Ta2CuZn3 (P63/mmc)
functional: DFT (r2SCAN)
formation energy per atom: -0.1 eV atom⁻¹

orthorhombic BaPt3Zn2 (Cmmm, No. 65)
functional: optB86b-vdW
formation energy per atom: -0.6 eV atom⁻¹

PdPb3Bi2 (P4/nmm)
functional: optB86b-vdW
sliding barrier ΔE_slide: 5.90 meV/Å²
interlayer slip barrier (harder-to-shear interface if there are two): 5.90 meV/Å²

Ba3Ir (Cmcm)
functional: rev-vdW-DF2
volume per atom: 40 Å^3/atom

tetragonal Cd2GaMg5 (I4/mcm, No. 140)
functional: DFT (r2SCAN)
computed bandgap: 0.0 eV

tetragonal Al2Au3CuGa2Te8 (P-4, No. 81)
functional: derived from AMSET without the carriers' screening of phonons (r²SCAN's bands fitted to HSE06's, with spin-orbit coupling), and from the phonons' Boltzmann equation (r²SCAN)
figure of merit zT at 600 K and optimal hole doping, with κ_l scaled from its 300 K value: 2.03

orthorhombic Ag3Sn
functional: the bands' velocities (r²SCAN, with PBEsol's spin-orbit correction)
plasma energy ħω_p (r2SCAN): 6.52 eV

Zr2Co (I4/mcm)
functional: a calculation of the electrons' pair interaction (RPA screening on LDA's bands)
Fermi-surface-averaged screened Coulomb interaction μ: 0.35

monoclinic Al2Ba2LaLuO8 (P21, No. 4)
functional: DFT (r2SCAN)
theoretical density: 6.43 g/cm3
energy above the lowest-energy combination of other phases: 65 meV per atom
cohesive energy: 6.39 eV atom⁻¹

Dy4MgRu (F-43m)
functional: r²SCAN, from the optical spectrum
Drude plasma frequency: 1.06 eV

monoclinic NbNdO6Ti (P21/c, No. 14)
functional: r²SCANh
static ε_r: 22
measured: NbNdO6Ti (aeschynite, Pnma): static permittivity = 52 (ceramic, at microwave frequency)

hexagonal Lu2Y (P6/mmm, No. 191)
functional: DFT (r2SCAN)
rms electron velocity at the Fermi level: 1.98 10⁵ m/s
a-axis plasma energy ħω_p: 1.69 eV
b-axis plasma energy ħω_p: 1.69 eV
plasma frequency ω_p along c: 2.09 eV

rhombohedral HfO3Pb (R3c, No. 161)
functional: HSE06 with spin-orbit coupling
coefficient of the k-linear term in the conduction-band-edge spin splitting calculated with HSE06: 0.34 eV Å
overall uniaxial spin fraction at the conduction band minimum in HSE06: 60 %
difference between the minimum direct gap and the fundamental gap (HSE06+SOC): 0.00 eV
overall single-axis fraction of the VBM spin texture (HSE06): 50 %
valence-band-edge valley splitting calculated with HSE06: 0.000 meV
Rashba-like share of the spin pattern at the bottom of the conduction band (HSE06 hybrid functional): 86 %

orthorhombic O5V2 (Cmm2, No. 35)
functional: r²SCAN+U+rVV10
magnetization M: 0.0 μB per atom

hexagonal FH4N (P63mc, No. 186)
functional: hybrid DFT (HSE06)
computed bandgap: 7.8 eV

tetragonal Ba4In2Se5Te2 (P4/mbm, No. 127)
functional: r²SCAN+rVV10
largest principal value of the r2SCAN BTE lattice thermal conductivity tensor at 300 K: 1.02 W/m·K